Computed values

NiCo<sub>2</sub>S<sub>4</sub> in Fd-3m, neutral vacancy on the S sublattice (V<sub>S</sub>), 28 atoms per supercell, pure elements as reference by LDA (remark: doubtful: it includes the strain energy of another functional's geometry) → defect formation energy 3.4 eV
Co2PtNi2 in R-3m, (10-11) surface, 6.7 Å film by r2SCAN → surface energy 2.1 J/m2
RuPd<sub>5</sub>GeSi<sub>2</sub>(1 1 0) in Amm2, t<sub>film</sub> = 3.5 Å by HSE06 → density of states within about 0.2 eV of the Fermi level 0.269 states/eV per atom
Ba<sub>3</sub>MgAg<sub>2</sub> in P4/mmm, Au replacing Ag (Au<sub>Ag</sub>), 1 out of 8 by rev-vdW-DF2 → density of states within about 0.4 eV of the Fermi level 0.905 states/eV per atom